rev-vdW-DF2 predicts that cyclo[C(C)CCHCHCHCH](ads) + O(ads) → cyclo[C(C)CCCHCHCH](ads) + OH(ads) on Ru(10-15) (remark: not checked against measurements) has a reaction energy relative to isolated adsorbed species, without coadsorbate interactions of 0.76 eV. optB88-vdW//r2SCAN+rVV10 gives the reaction MoO2Cl2 → MoO2Cl* + Cl* at a full inhibitor layer of butanal (bound by butanal → C4H7O* + ½ H2; 5.9 per nm²) on clean (110) facet of Mo (1.54 nm² of surface per supercell) (remark: not checked against measurements; the inhibitors move aside, over an unknown barrier) an adsorbed-product state energy with respect to the isolated reactants of 0.53 eV.